First-principles data

Task: estimate the r2SCAN+rVV10 result for non-polar orthorhombic (Pbcn) Hf0.5Zr0.5O2 with Si on 3.12% of the cation sites and Ce on 3.12% of the cation sites (stress-free, one quasi-random Hf15Zr15SiCeO64 cell).
Answer: average Bader charge of Si 3.30 e, average Bader charge of Hf 2.73 e, average Bader charge of Zr 2.70 e, average Bader charge of Ce 2.43 e and average Bader charge of O -1.36 e

Q: What does r2SCAN+rVV10 give for non-polar orthorhombic (Pbcn) HfO2 with Si on 6.25% of the cation sites and Ce on 6.25% of the cation sites (stress-free, one quasi-random Hf28Si2Ce2O64 cell)?
A: The average Bader charge of Si is 3.30 e, the average Bader charge of Hf is 2.73 e, the average Bader charge of Ce is 2.44 e and the average Bader charge of O is -1.38 e.